Calculated properties

hexagonal ScHfC2 (P6_3/mmc) / HSE06 / density of states within about 0.2 eV of the Fermi energy 0.335 states/eV per atom
CuO (P42/mmc), +2.4% uniaxial strain along [001], other dimensions held / PBEsol / density of states within about 0.2 eV of the Fermi energy 0.560 states/eV per atom / avg. Fermi velocity v_F 2.982 10⁵ m/s / orientationally averaged unscreened plasma frequency 3.620 eV / in-plane Drude plasma frequency 3.019 eV / Drude plasma frequency for light polarized along c 4.593 eV / orientationally averaged ρλ figure of merit 12.19 10⁻¹⁶ Ω m²
tetragonal Nb3Pd2 (I4/mmm), -3% biaxial strain in the (001) plane / HSE06 / density of states within about 0.2 eV of the Fermi energy 0.563 states/eV per atom / E_strained − E_unstrained 36.45 meV atom⁻¹ / ⟨σ_∥⟩ (tension positive) -12.96 GPa
trigonal SrYZn2Ga2 (P-3m1) / HSE06 / density of states within about 0.2 eV of the Fermi energy 0.330 states/eV per atom
tetragonal Ti2VSi2 (P4/mbm), +1% uniaxial strain along [110] / HSE06 / density of states within about 0.2 eV of the Fermi energy 0.361 states/eV per atom / E_strained − E_unstrained 1.306 meV atom⁻¹ / applied uniaxial stress (σ > 0 for tension) 2.897 GPa
monoclinic Sr2RuHgO6 (C2/m) / BLYP+U / density of states within about 0.2 eV of the Fermi energy 0.456 states/eV per atom / spin polarisation near the Fermi level 97.39 % / largest single-site spin moment (m_max) 1.264 Bohr magnetons
hexagonal VS (vanadium(II) sulfide) (P-6m2), on the lattice of NbS / LDA / density of states within about 0.2 eV of the Fermi energy 0.937 states/eV per atom / avg. Fermi velocity v_F 2.965 10⁵ m/s
orthorhombic La5Ga (Cmmm) / PBEsol (remark: doubtful: it relaxed to a cell whose proportions differ from the given one's by over 8%) / density of states within about 0.2 eV of the Fermi energy 1.221 states/eV per atom / shear modulus (VRH average) 16.89 GPa / E_VRH 42.22 GPa / orientationally averaged unscreened plasma frequency 3.649 eV / orientationally averaged ρλ figure of merit 14.54 10⁻¹⁶ Ω m² / VRH Poisson's ratio 0.250
rhombohedral ordered Ge0.25Si0.75 (R-3), +1% biaxial strain in the (0001) plane, other dimensions held / LDA / density of states within about 0.2 eV of the Fermi energy 0.120 states/eV per atom
D022 VNi3 (I4/mmm), +0.8% uniaxial strain along [001] / LAK / density of states within about 0.2 eV of the Fermi energy 0.604 states/eV per atom / avg. Fermi velocity v_F 2.959 10⁵ m/s
orthorhombic WNbC2 (Amm2), on the lattice of WMoC2 / AM05 / density of states within about 0.2 eV of the Fermi energy 0.582 states/eV per atom
orthorhombic TaV5 (Cmmm) / optB88-vdW / density of states within about 0.2 eV of the Fermi energy 1.658 states/eV per atom
HfMo3C2N2 (P3m1) / LDA / density of states within about 0.2 eV of the Fermi energy 0.351 states/eV per atom
trigonal V2CN (P3m1), on the lattice of Ta2CN / MGGAC / density of states within about 0.2 eV of the Fermi energy 0.623 states/eV per atom / avg. Fermi velocity v_F 1.322 10⁵ m/s / spin polarisation near the Fermi level 99.99 % / largest single-site spin moment (m_max) 1.976 Bohr magnetons
monoclinic Ga2B2N2SbAs (Cm) / r2SCAN+SOC / density of states within about 0.2 eV of the Fermi energy 0.064 states/eV per atom
trigonal Co3Ag2Ru3 (P3m1) / HSE12s (remark: not the ground state) / density of states within about 0.2 eV of the Fermi energy 0.429 states/eV per atom / spin polarisation near the Fermi level -28.74 % / largest single-site spin moment (m_max) 2.534 Bohr magnetons
tetragonal Nb4Mo (I4/m) / HSEsol / density of states within about 0.2 eV of the Fermi energy 1.011 states/eV per atom
tetragonal Ti6Al2C (P4/mmm), on the lattice of Ti6Ga2C / r2SCAN / density of states within about 0.2 eV of the Fermi energy 0.881 states/eV per atom
NbAg4 (I4/m), -3% biaxial strain in the (001) plane, other dimensions held / LAK / density of states within about 0.2 eV of the Fermi energy 0.801 states/eV per atom
trigonal YCu3As2 (P-3m1), on the lattice of YCu3P2 / PBEsol+SOC / density of states within about 0.2 eV of the Fermi energy 0.091 states/eV per atom
Y6Al2C (Fm-3m), on the lattice of Y6Al2O / optB88-vdW / density of states within about 0.2 eV of the Fermi energy 0.645 states/eV per atom
orthorhombic CoNiSi2 (Pmc2_1) / HSE06 / density of states within about 0.2 eV of the Fermi energy 0.159 states/eV per atom
orthorhombic LaPd4Au (Cmmm) / r2SCAN-L / density of states within about 0.2 eV of the Fermi energy 0.488 states/eV per atom
cubic TiIrRhCd (F-43m) / r2SCAN / density of states within about 0.2 eV of the Fermi energy 0.216 states/eV per atom / avg. Fermi velocity v_F 4.028 10⁵ m/s